orthorhombic MnTiSrBaO6 (Pmmm) / PBEsol (remark: doubtful) / DOS near EF (about ±0.4 eV): 0.085 states/eV per atom / spin polarisation near the Fermi level: 85.63 %
GaAlPSb (Cm), neutral P-on-Sb antisite, under -1.5% of biaxial strain in the (10-10) plane (on the ordered crystal's own axes), 36-atom cell, from the pure elements / PBEsol / formation enthalpy: -0.94 eV
hexagonal SnMn3 (P6_3/mmc), Sb replacing Sn, substituted fraction x = 1/6 / PBEsol / substitutional energy: -0.20 eV
CuPt-ordered GaInAs2 (R3m) / MACE-MPA-0 (machine-learned potential) / ΔEf: -0.27 eV/atom